DFT results

r2SCAN gives Ni1 Si1 Ta4 in I422, no. 97 a bandgap calculated with spin–orbit coupling (SOC) of 0.00 eV.

HSE06 gives Au1 Ca1 Ge1 La1 in F-43m, no. 216 a bandgap calculated with spin–orbit coupling (SOC) of 0.00 eV.

r2SCAN predicts that Bi2 Ir1 Ti4 in I4/mcm, no. 140 has a bandgap calculated with spin–orbit coupling (SOC) of 0.00 eV.

r2SCAN gives Zr4RhPt in I422 a bandgap calculated with spin–orbit coupling (SOC) of 0.00 eV.